Relaxed structures from a DFT study of interstitial Ni at the P core of the 30° Shockley partial in InP (F-43m)

They can include metastable forms and reference structures, such as a clean host or a free molecule. Learned potentials proposed many of the starting structures, and made any amorphous part.

The defect in the perfect supercell (In288NiP288, charge +1, net moment 1 μB), relaxed in r2SCAN:
577
Lattice="21.7031 -20.4618 0 21.7031 20.4618 0 0 0 16.707" pbc="T T T"
P 21.693 -17.919 0.001
In 24.108 -17.059 0.001
P 16.879 -14.493 0.002
P 24.11 -14.5 0.001
In 19.291 -13.64 0.002
In 26.521 -13.645 0.001
P 12.057 -11.081 0.001
P 19.29 -11.083 0.001
P 26.523 -11.086 0.002
In 14.469 -10.229 0.001
In 21.701 -10.23 0.001
In 28.932 -10.233 0.004
P 14.468 -7.672 0.001
P 21.7 -7.673 0.002
P 28.931 -7.674 0.004
In 9.648 -6.818 0.001
In 16.879 -6.819 0.001
In 24.11 -6.82 0.003
In 31.333 -6.81 0.024
P 9.645 -4.261 0.001
P 16.878 -4.261 0.001
P 24.111 -4.263 0.004
P 31.332 -4.258 0.018
P 38.496 -4.278 0.003
In 4.825 -3.408 0
In 12.057 -3.408 0.001
In 19.289 -3.41 0.002
In 26.52 -3.409 0.007
P 4.822 -0.851 0.001
P 19.29 -0.852 0.002
P 26.523 -0.852 0.006
P 40.968 -0.885 0.001
P 12.056 -0.85 0.001
P 33.749 -0.837 0.019
In 7.236 0.004 0.001
In 14.467 0.001 0.001
In 21.701 -0.001 0.003
In 28.93 0.004 0.01
In 36.157 0.012 0.024
P 7.237 2.563 0.001
P 14.468 2.562 0.001
P 21.703 2.557 0.002
P 28.936 2.56 0.005
P 36.169 2.564 0.004
In 9.649 3.418 0.001
In 16.879 3.41 0.001
In 24.114 3.409 0.003
In 31.345 3.414 0.006
In 38.583 3.414 0.004
P 9.653 5.981 0.001
P 16.881 5.973 -0.001
P 24.117 5.966 0.001
P 31.349 5.969 0.003
In 12.065 6.837 0
In 19.297 6.813 0
In 26.528 6.82 0.002
In 33.759 6.825 0.002
P 12.073 9.412 0
P 19.3 9.375 -0.002
P 26.529 9.378 0
In 28.941 10.232 0.001
P 21.712 12.783 -0.001
P 28.94 12.789 0
P 14.458 12.873 0.012
In 24.126 13.64 0
P 24.113 16.198 0
In 21.69 20.445 0.001
In 33.726 -3.384 0.057
In 20.497 -17.052 2.09
P 20.496 -14.495 2.089
P 27.731 -14.494 2.089
In 15.674 -13.638 2.09
In 22.907 -13.642 2.089
P 15.674 -11.082 2.09
P 22.907 -11.085 2.09
P 30.143 -11.083 2.089
In 10.853 -10.228 2.09
In 18.085 -10.229 2.09
In 25.317 -10.232 2.09
In 32.551 -10.229 2.096
P 10.852 -7.671 2.089
P 18.084 -7.672 2.09
P 25.315 -7.675 2.091
P 32.538 -7.671 2.103
In 13.263 -6.819 2.089
In 20.495 -6.82 2.09
In 27.722 -6.82 2.094
In 34.933 -6.802 2.133
P 6.029 -4.262 2.088
P 13.262 -4.261 2.089
P 20.495 -4.262 2.091
P 27.723 -4.263 2.097
P 34.94 -4.245 2.136
In 8.441 -3.408 2.088
In 15.674 -3.409 2.09
In 22.905 -3.41 2.092
In 30.126 -3.403 2.11
In 37.348 -3.387 2.129
P 1.199 -0.855 2.088
P 15.673 -0.85 2.089
P 22.907 -0.853 2.092
P 8.439 -0.85 2.089
P 30.136 -0.848 2.1
P 37.369 -0.839 2.103
In 3.615 0 2.087
In 10.851 0.003 2.089
In 18.084 0 2.09
In 25.317 0 2.094
In 32.541 0.013 2.111
In 39.786 0.001 2.095
P 3.614 2.557 2.089
P 10.851 2.562 2.089
P 18.085 2.56 2.088
P 25.32 2.557 2.092
P 32.551 2.566 2.097
P 39.788 2.555 2.089
In 6.027 3.41 2.089
In 13.262 3.414 2.088
In 20.498 3.407 2.09
In 27.73 3.412 2.094
In 34.962 3.418 2.094
P 13.263 5.977 2.088
P 20.5 5.966 2.088
P 27.733 5.968 2.091
P 34.965 5.973 2.091
In 8.438 6.82 2.09
In 15.672 6.828 2.083
In 22.913 6.816 2.089
In 30.143 6.822 2.092
P 15.676 9.4 2.083
P 22.915 9.375 2.088
P 30.145 9.379 2.09
In 18.098 10.217 2.089
In 25.327 10.229 2.089
P 18.101 12.783 2.116
P 25.325 12.787 2.088
In 20.52 13.635 2.091
In 27.737 13.642 2.089
P 20.484 16.191 2.088
In 22.906 17.052 2.084
P 21.702 -17.903 4.178
In 24.115 -17.051 4.178
P 16.88 -14.493 4.178
P 24.113 -14.494 4.178
In 19.291 -13.64 4.178
In 26.524 -13.642 4.178
P 12.058 -11.08 4.178
P 19.29 -11.083 4.178
P 26.524 -11.084 4.178
In 14.469 -10.228 4.178
In 21.701 -10.231 4.178
In 28.934 -10.232 4.179
P 14.468 -7.671 4.178
P 21.7 -7.673 4.178
P 28.927 -7.674 4.182
In 9.648 -6.819 4.177
In 16.879 -6.819 4.178
In 24.109 -6.821 4.18
In 31.331 -6.815 4.194
P 9.646 -4.261 4.176
P 16.879 -4.261 4.178
P 24.11 -4.264 4.182
P 31.333 -4.258 4.197
P 38.58 -4.259 4.184
In 4.822 -3.409 4.174
In 12.057 -3.408 4.177
In 19.29 -3.41 4.179
In 26.518 -3.409 4.186
In 33.734 -3.392 4.224
P 4.82 -0.852 4.176
P 19.29 -0.852 4.178
P 26.522 -0.852 4.184
P 40.994 -0.851 4.179
P 12.056 -0.85 4.177
P 33.751 -0.84 4.198
In 0.001 0.003 4.179
In 7.233 0 4.177
In 14.467 0.002 4.177
In 21.701 -0.001 4.18
In 28.93 0.004 4.189
In 36.16 0.014 4.193
P 7.232 2.558 4.177
P 14.467 2.562 4.176
P 21.704 2.557 4.178
P 28.936 2.56 4.184
P 36.169 2.567 4.182
In 9.644 3.41 4.178
In 16.878 3.413 4.174
In 24.115 3.408 4.18
In 31.345 3.417 4.187
In 38.583 3.413 4.179
P 9.644 5.969 4.178
P 16.879 5.975 4.17
P 24.117 5.966 4.178
P 31.349 5.972 4.181
In 12.054 6.818 4.179
In 19.294 6.815 4.176
In 26.529 6.82 4.179
In 33.759 6.825 4.179
P 12.055 9.379 4.179
P 19.298 9.375 4.177
P 26.53 9.377 4.177
In 14.462 10.231 4.179
In 21.712 10.225 4.176
In 28.941 10.231 4.178
P 14.464 12.79 4.187
P 21.712 12.783 4.179
P 28.94 12.788 4.177
In 24.124 13.641 4.176
In 16.869 13.65 4.19
P 24.111 16.198 4.171
In 19.29 17.057 4.18
In 20.498 -17.048 6.266
P 20.497 -14.493 6.266
P 27.73 -14.494 6.266
In 15.675 -13.638 6.266
In 22.908 -13.64 6.266
P 15.674 -11.082 6.266
P 22.907 -11.083 6.266
P 30.14 -11.084 6.266
In 10.853 -10.228 6.266
In 18.085 -10.229 6.266
In 25.317 -10.231 6.266
In 32.548 -10.232 6.267
P 10.852 -7.671 6.266
P 18.084 -7.672 6.266
P 25.314 -7.674 6.268
P 32.549 -7.673 6.271
In 13.264 -6.819 6.266
In 20.494 -6.819 6.267
In 27.721 -6.82 6.27
In 34.955 -6.816 6.271
P 6.029 -4.263 6.261
P 13.261 -4.261 6.266
P 20.495 -4.262 6.268
P 27.723 -4.263 6.276
P 34.961 -4.259 6.291
In 8.441 -3.409 6.264
In 15.673 -3.409 6.266
In 22.906 -3.411 6.271
In 30.128 -3.405 6.285
In 37.37 -3.401 6.269
P 1.206 -0.852 6.265
P 8.438 -0.852 6.265
P 15.672 -0.851 6.265
P 22.907 -0.853 6.269
P 30.138 -0.849 6.278
P 37.376 -0.847 6.271
In 3.619 0.002 6.265
In 10.85 0 6.265
In 18.084 0 6.265
In 25.317 -0.001 6.272
In 32.544 0.011 6.286
In 39.788 0.006 6.267
P 3.616 2.558 6.266
P 10.85 2.558 6.265
P 18.084 2.559 6.261
P 25.32 2.557 6.269
P 32.552 2.565 6.276
P 39.789 2.561 6.266
In 6.028 3.41 6.266
In 13.261 3.408 6.265
In 20.497 3.407 6.266
In 27.73 3.411 6.272
In 34.962 3.42 6.271
P 13.262 5.967 6.265
P 20.499 5.966 6.264
P 27.733 5.968 6.269
P 34.965 5.974 6.268
In 8.437 6.819 6.266
In 15.673 6.816 6.261
In 22.912 6.816 6.265
In 30.144 6.821 6.271
P 15.677 9.375 6.257
P 22.914 9.375 6.263
P 30.145 9.378 6.267
In 18.088 10.227 6.261
In 25.326 10.229 6.264
P 18.089 12.787 6.262
P 25.325 12.787 6.264
In 20.502 13.641 6.262
In 27.736 13.642 6.265
P 20.501 16.198 6.259
In 22.914 17.054 6.262
P 38.591 -4.265 8.339
P 16.883 5.963 8.346
P 19.296 9.376 8.347
In 14.466 10.222 8.342
In 21.709 10.227 8.349
P 14.474 12.782 8.341
P 21.707 12.785 8.347
In 16.884 13.639 8.349
P 24.121 16.198 8.347
In 19.299 17.056 8.344
P 21.703 -17.903 8.354
In 24.115 -17.05 8.354
P 16.88 -14.491 8.355
P 24.113 -14.493 8.354
In 19.292 -13.638 8.354
In 26.524 -13.642 8.354
P 12.057 -11.08 8.355
P 19.291 -11.082 8.355
P 26.523 -11.084 8.355
In 14.469 -10.229 8.355
In 21.702 -10.23 8.355
In 28.932 -10.232 8.354
P 14.468 -7.671 8.355
P 21.699 -7.673 8.356
P 28.93 -7.674 8.356
In 9.648 -6.819 8.354
In 16.879 -6.819 8.355
In 24.108 -6.82 8.356
In 31.337 -6.819 8.355
P 9.644 -4.261 8.354
P 16.878 -4.261 8.355
P 24.112 -4.263 8.36
P 31.345 -4.262 8.368
In 4.829 -3.409 8.351
In 12.056 -3.41 8.354
In 19.288 -3.409 8.356
In 26.522 -3.409 8.366
In 33.751 -3.405 8.376
P 4.823 -0.852 8.353
P 12.055 -0.852 8.354
P 19.288 -0.851 8.355
P 26.524 -0.852 8.362
P 33.759 -0.85 8.369
P 40.997 -0.851 8.352
In 0.004 0.004 8.353
In 7.235 0.001 8.354
In 14.466 -0.001 8.354
In 21.7 -0.002 8.356
In 28.932 0.003 8.366
In 36.167 0.01 8.355
P 7.233 2.558 8.354
P 14.467 2.557 8.354
P 21.703 2.556 8.354
P 28.936 2.559 8.362
P 36.17 2.564 8.357
In 9.644 3.409 8.354
In 16.88 3.404 8.351
In 24.113 3.408 8.356
In 31.347 3.411 8.367
In 38.583 3.416 8.354
P 9.644 5.967 8.354
P 24.117 5.965 8.353
P 31.349 5.968 8.36
In 12.054 6.816 8.352
In 19.293 6.816 8.351
In 26.527 6.82 8.356
In 33.759 6.826 8.356
P 12.056 9.376 8.351
P 26.53 9.377 8.353
In 28.941 10.232 8.354
P 28.94 12.789 8.353
In 24.12 13.641 8.351
In 20.499 -17.048 10.442
P 20.497 -14.492 10.443
P 27.73 -14.494 10.442
In 15.674 -13.638 10.443
In 22.908 -13.64 10.443
P 15.674 -11.082 10.443
P 22.907 -11.083 10.443
P 30.139 -11.085 10.441
In 10.852 -10.228 10.444
In 18.085 -10.229 10.443
In 25.317 -10.231 10.443
P 10.852 -7.671 10.443
P 18.084 -7.672 10.444
P 25.314 -7.673 10.444
P 32.548 -7.677 10.44
In 13.263 -6.819 10.443
In 20.494 -6.819 10.444
In 27.721 -6.82 10.442
In 34.955 -6.83 10.409
P 6.028 -4.262 10.442
P 13.261 -4.261 10.443
P 20.494 -4.262 10.445
In 8.44 -3.409 10.443
In 15.672 -3.409 10.444
In 22.904 -3.41 10.447
In 37.382 -3.398 10.409
P 1.208 -0.852 10.44
P 8.438 -0.852 10.443
P 15.672 -0.851 10.444
P 22.906 -0.853 10.446
P 37.379 -0.846 10.44
In 3.62 0.002 10.441
In 10.85 -0.001 10.443
In 18.083 -0.001 10.444
In 25.315 0.001 10.448
In 39.793 0.008 10.438
P 3.617 2.559 10.442
P 10.849 2.557 10.442
P 18.084 2.558 10.443
P 25.319 2.558 10.446
P 39.79 2.561 10.442
In 6.028 3.41 10.442
In 13.261 3.406 10.442
In 20.497 3.405 10.441
In 27.728 3.412 10.448
In 34.962 3.419 10.442
P 13.262 5.966 10.44
P 20.5 5.963 10.437
P 27.732 5.969 10.445
P 34.965 5.973 10.444
In 8.437 6.818 10.441
In 15.676 6.805 10.434
In 22.912 6.816 10.44
In 30.143 6.823 10.446
P 15.684 9.364 10.42
P 22.916 9.374 10.435
P 30.144 9.38 10.444
In 10.845 10.225 10.436
In 18.092 10.226 10.433
In 25.327 10.229 10.44
P 18.089 12.787 10.438
P 25.327 12.787 10.437
In 20.505 13.637 10.433
In 27.738 13.643 10.441
P 20.515 16.195 10.422
In 22.925 17.054 10.434
P 27.735 -4.262 10.454
P 34.979 -4.273 10.456
In 30.145 -3.407 10.458
P 30.142 -0.852 10.455
In 32.553 -0.009 10.462
P 32.556 2.55 10.455
P 21.704 -17.902 12.53
In 24.116 -17.05 12.53
P 16.88 -14.492 12.532
P 24.114 -14.493 12.531
In 19.292 -13.639 12.531
In 26.525 -13.642 12.531
P 12.057 -11.081 12.532
P 19.291 -11.083 12.532
P 26.523 -11.084 12.532
In 14.469 -10.229 12.532
In 21.701 -10.23 12.532
In 28.932 -10.234 12.529
P 14.468 -7.672 12.532
P 21.7 -7.673 12.533
P 28.925 -7.676 12.531
In 9.648 -6.818 12.531
In 16.879 -6.819 12.532
In 24.11 -6.82 12.533
In 31.327 -6.821 12.514
P 9.645 -4.261 12.531
P 16.878 -4.261 12.532
P 24.112 -4.263 12.534
P 38.619 -4.264 12.475
In 4.825 -3.409 12.531
In 12.057 -3.409 12.532
In 19.288 -3.41 12.533
In 26.52 -3.409 12.536
In 33.776 -3.432 12.542
P 4.82 -0.852 12.532
P 12.055 -0.85 12.532
P 19.289 -0.851 12.533
P 26.522 -0.852 12.536
P 40.998 -0.849 12.527
In 0.007 0.005 12.528
In 7.233 0 12.531
In 14.467 0.001 12.532
In 21.7 -0.001 12.534
In 28.93 0.004 12.539
In 36.163 0.019 12.515
P 7.232 2.558 12.531
P 14.467 2.56 12.532
P 21.702 2.557 12.532
P 28.935 2.559 12.536
P 36.169 2.568 12.531
In 9.643 3.408 12.53
In 16.879 3.408 12.532
In 24.113 3.409 12.533
In 31.345 3.413 12.536
In 38.584 3.414 12.529
P 9.643 5.967 12.53
P 16.881 5.97 12.529
P 24.116 5.967 12.53
P 31.349 5.969 12.534
In 12.053 6.813 12.527
In 19.297 6.808 12.525
In 26.527 6.821 12.532
In 33.759 6.824 12.533
P 12.054 9.375 12.526
P 19.305 9.367 12.513
P 26.529 9.378 12.53
In 14.47 10.196 12.498
In 21.717 10.222 12.523
In 28.94 10.233 12.531
P 14.483 12.756 12.476
P 21.719 12.78 12.514
P 28.939 12.79 12.53
In 16.883 13.64 12.524
In 24.129 13.641 12.525
P 24.114 16.198 12.53
In 19.326 17.061 12.501
P 31.36 -4.266 12.554
P 33.768 -0.873 12.557
In 34.916 -6.95 14.521
In 37.476 -3.315 14.515
In 20.501 -17.048 14.62
P 20.497 -14.493 14.62
P 27.729 -14.495 14.62
In 15.674 -13.639 14.62
In 22.909 -13.64 14.62
P 15.674 -11.082 14.62
P 22.907 -11.084 14.62
P 30.137 -11.086 14.62
In 10.852 -10.228 14.62
In 18.085 -10.23 14.62
In 25.317 -10.231 14.62
P 10.852 -7.671 14.619
P 18.084 -7.672 14.62
P 25.317 -7.674 14.622
P 32.508 -7.679 14.62
In 13.263 -6.819 14.62
In 20.494 -6.82 14.621
In 27.724 -6.819 14.622
P 6.028 -4.262 14.619
P 13.262 -4.261 14.62
P 20.495 -4.262 14.621
P 27.728 -4.263 14.625
In 8.441 -3.408 14.62
In 15.673 -3.409 14.62
In 22.905 -3.41 14.623
In 30.133 -3.404 14.631
P 1.2 -0.855 14.619
P 8.439 -0.85 14.62
P 15.672 -0.85 14.62
P 22.906 -0.853 14.622
P 30.138 -0.85 14.628
P 37.37 -0.801 14.621
In 3.616 0 14.62
In 10.851 0.002 14.62
In 18.084 0 14.621
In 25.316 0.001 14.624
In 32.545 0.005 14.631
In 39.803 0.013 14.616
P 3.614 2.556 14.62
P 10.851 2.562 14.62
P 18.085 2.559 14.62
P 25.319 2.558 14.622
P 32.553 2.559 14.624
P 39.79 2.564 14.621
In 6.027 3.409 14.62
In 13.262 3.412 14.62
In 20.497 3.407 14.62
In 27.729 3.412 14.624
In 34.962 3.416 14.622
P 13.263 5.975 14.619
P 20.5 5.966 14.617
P 27.732 5.969 14.621
P 34.965 5.971 14.621
In 8.437 6.816 14.619
In 15.675 6.816 14.618
In 22.912 6.816 14.619
In 30.143 6.822 14.622
P 15.688 9.387 14.598
P 22.915 9.375 14.616
P 30.144 9.379 14.62
In 10.842 10.216 14.614
In 18.112 10.201 14.602
In 25.327 10.23 14.618
P 18.124 12.763 14.581
P 25.325 12.788 14.617
In 20.536 13.628 14.604
In 27.737 13.642 14.619
P 20.494 16.185 14.602
In 22.913 17.052 14.619
P 35.002 -4.28 14.71
Ni 36.529 -5.369 15.98
In 14.497 10.232 16.684
In 21.715 10.224 16.705
In 16.988 13.556 16.691
In 19.295 17.015 16.693
